Simulation summary

* CsCdAs in #129, (100) surface plane, thickness t = 6.9 Å: DFT (LDA) electron affinity (EA) 2.71 eV
* AcOH in #216, (110) surface plane, thickness t = 6.2 Å: DFT (PBEsol) electron affinity (EA) 0.95 eV
* InSbSe in Pm, sheet, 1 layer: rVV10 (remark: doubtful) electron affinity (EA) 4.05 eV
* CdInPS in #160, (11-20) surface plane, thickness t = 8.3 Å: DFT (r2SCAN) electron affinity (EA) 3.97 eV
* YTlGeBr6 in #149, (11-20) surface plane, thickness t = 10.8 Å: hybrid DFT (HSE06) electron affinity (EA) 2.91 eV
* Rb2MgClBr3 in #71, (100) surface plane, thickness t = 10.0 Å: DFT (PBEsol) electron affinity (EA) 2.09 eV
* SrHgO2 in R-3m, (11-20) surface, 11.5 Å film: rSCAN electron affinity (EA) 2.25 eV
* RbAlSbH in #160, (11-20) surface plane, thickness t = 4.4 Å: DFT (r2SCAN) electron affinity (EA) 1.83 eV
* Zr3TiS8, neutral zirconium monovacancy (V_Zr) in a sheet, calculated in a cell of 36 atoms: DFT (PBEsol) electron affinity (EA) 5.43 eV
* YAgSe2 in #19, (001) surface plane, thickness t = 13.6 Å: optB88-vdW electron affinity (EA) 4.65 eV
* cubic ceric oxide, (111) surface plane, thickness t = 9.3 Å: r2SCAN+SOC electron affinity (EA) 4.48 eV [measured: CeO2 (Fm-3m): electron affinity = 4 eV (from conduction band minimum versus vacuum)]
* InGaS2 in #11, (010) surface plane, thickness t = 9.2 Å: hybrid DFT (HSE06) electron affinity (EA) 3.29 eV